r2SCAN meta-GGA run on Sn₂ZrSc₃ [P-4m2, tetragonal] finished: ρλ figure of merit for c-axis transport = 35.85 10⁻¹⁶ Ω m²
r2SCAN meta-GGA run on LaCu2Al3 [P6/mmm] finished: ρλ figure of merit for c-axis transport = 20.89 10⁻¹⁶ Ω m²
r2SCAN meta-GGA run on Zn₅Ga [P-3m1, trigonal] finished: ρλ figure of merit for c-axis transport = 7.720 10⁻¹⁶ Ω m²
r2SCAN meta-GGA run on Zr2Ru3In [P4/mmm] finished: ρλ figure of merit for c-axis transport = 12.14 10⁻¹⁶ Ω m²
r2SCAN+D3(BJ)-ATM run on AlW [P4/nmm, tetragonal] finished: ρλ figure of merit for c-axis transport = 30.12 10⁻¹⁶ Ω m²
r2SCAN meta-GGA run on W₂Ti₂CN [I-4m2, tetragonal] finished: ρλ figure of merit for c-axis transport = 23.64 10⁻¹⁶ Ω m²
r2SCAN meta-GGA run on ZnLi₂Ba₃ [P4/mmm, tetragonal] finished: ρλ figure of merit for c-axis transport = 21.04 10⁻¹⁶ Ω m²
r2SCAN meta-GGA run on Sn₂AuAg₂ [P3m1, trigonal] finished: ρλ figure of merit for c-axis transport = 19.93 10⁻¹⁶ Ω m²
r2SCAN meta-GGA run on ZnRhLa₂C [P4/mmm, tetragonal] finished: ρλ figure of merit for c-axis transport = 10.66 10⁻¹⁶ Ω m²
DFT (PBEsol) run on BaSrPd2Ga2 [P-3m1] finished: ρλ figure of merit for c-axis transport = 27.02 10⁻¹⁶ Ω m², ν_VRH = 0.397, longitudinal wave speed cL in a polycrystal = 3.325 km s⁻¹, shear sound speed (polycrystalline) = 1.373 km s⁻¹, ΘD (elastic) = 158.7 K
DFT (PBEsol) run on Sn₂Ag₂LaSr [P-3m1, trigonal], keeping the SrLaAg₂Ge₂ lattice finished: ρλ figure of merit for c-axis transport = 18.09 10⁻¹⁶ Ω m²
r2SCAN meta-GGA run on GaNi₂CaSi [I4mm, tetragonal] finished: ρλ figure of merit for c-axis transport = 14.09 10⁻¹⁶ Ω m²